Simulation summary

the gas-phase dissociative ionization e⁻ + AlH(AsH3) → AlH + AsH3⁺ + 2 e⁻; CCSD(T)//ωB97X-D3(BJ) (remark: not checked against measurements; the neutral has a lower form); thermochemical threshold energy at 0 K: 9.84 eV
dissociative attachment process e + Si2H4 → H⁻ + Si2H3 in the gas phase, parent molecule: disilene; PBE0-D3(BJ)//ωB97X-D3(BJ) (remark: not checked against measurements); thermochemical threshold energy at 0 K: 2.65 eV
gas-phase dissociative electron attachment e⁻ + HfCp(NMe2)3 → Hf(NMe2)3 + Cp⁻; B2GP-PLYP-D3(BJ)//ωB97X-D3(BJ) (remark: not checked against measurements); thermochemical threshold energy at 0 K: 2.68 eV
gas-phase dissociative electron attachment e⁻ + Ni(OMe) → Ni + OCH3⁻; PBE0-D3(BJ)//ωB97X-D3(BJ) (remark: not checked against measurements; the double hybrid and the other functionals disagree); thermochemical threshold energy at 0 K: 1.19 eV
ZrCl3⁺ + GeH3 + 2e⁻ channel in electron ionization of gas-phase Zr(GeH3)Cl3; r2SCAN-D4//ωB97X-D3(BJ) (remark: not checked against measurements); thermochemical threshold energy at 0 K: 10.05 eV
gas-phase dissociative ionization e⁻ + MoOCl(NMe2) → MoO(NMe2)⁺ + Cl + 2 e⁻; B2GP-PLYP-D3(BJ)//ωB97X-D3(BJ) (remark: not checked against measurements; a ground state's spin is unsure); thermochemical threshold energy at 0 K: 11.56 eV
gas-phase dissociative electron attachment e⁻ + Ti(NMe2)(OH)3 → Ti(NMe2)(OH)2⁻ + OH; PBE0-D3(BJ)//ωB97X-D3(BJ) (remark: not checked against measurements; a ground state's spin is unsure); thermochemical threshold energy at 0 K: 4.50 eV
gas-phase ion-pair formation e⁻ + ZnPh → Zn⁺ + Ph⁻ + e⁻; r2SCAN-D4//ωB97X-D3(BJ) (remark: not checked against measurements); thermochemical threshold energy at 0 K: 9.63 eV